Calculated properties

orthorhombic Co-Pt-Cu compound CoPt<sub>2</sub>Cu [Pmmm] by EAM (force field) -> Hill shear modulus 59.70 GPa, VRH-averaged elastic modulus E 163.9 GPa, Poisson's ratio (Voigt–Reuss–Hill average) 0.373
orthorhombic HfZrTi<sub>2</sub>O<sub>8</sub> (hafnium zirconium titanium oxide) [Pmmm] by DFT-HSE06 -> computed VBM–CBM gap 3.2 eV